First-principles data

1. Pb2Zn5S6Se in R3m: DFT-LDA (remark: doubtful: the gap is so narrow that the bands may be inverted) conduction-band effective mass 0.82 m_e
2. Li2TaNbO6 in R-3, -1% uniaxial strain along [11-20]: MACE-MPA-0 (machine-learned potential) energy relative to the unstrained structure 0.761 meV per atom, longitudinal stress in uniaxial tension (+) or compression (−) -2.209 GPa
3. Mo2N4NbTi in #8, at 3 GPa: GGA-PBE mean atomic volume 10.2 Å³ per atom
4. ordered Ge0.5Sn0.5O2 in #65: PW91 Debye temperature from elastic constants 592.8 K
5. AlInO2Se in #10, at 10 GPa: GGA-PBEsol computed E_g 0.63 eV
6. trigonal Se in P3221, -2.25% uniaxial strain along [11-20]: DFT-LDA (remark: doubtful: it relaxed to a cell whose proportions differ from the given one's by over 8%) energy relative to the unstrained structure 1.539 meV per atom, longitudinal stress in uniaxial tension (+) or compression (−) -0.950 GPa
7. CrSe2 in P-3m1, -1.5% biaxial strain in the (0001) plane: rev-vdW-DF2 out-of-plane strain ε_⊥ for the (0001) orientation 1.610 %
8. Nb2AsP in Imm2: PET-MAD-S 1.6 (machine-learned potential) mean atomic volume 16.8 Å³ per atom